PET-OMAD-S (machine-learned potential) predicts that TaMoN2 (space group P4/mmm) has a formation energy of -0.70 eV per atom.
PET-MAD-S 1.6 (machine-learned potential) predicts that Nb2TaZrN4 (space group P-6m2) has a shear modulus (Hill average) of 178.3 GPa, a Young's modulus (Hill average) of 429.2 GPa, an elastic constant C11 of 480.4 GPa, an elastic constant C12 of 152.1 GPa, an elastic constant C13 of 89.45 GPa and an elastic constant C33 of 550.1 GPa.
AM05 predicts that AlInCu2Co2 (space group P-6m2) (remark: doubtful: it includes the strain energy of another functional's geometry) has a formation energy of 0.03 eV per atom.
DFT (r2SCAN) gives Ir3WO8 (space group Cmmm) a density of states within about 0.4 eV of the Fermi level of 0.409 states/eV per atom.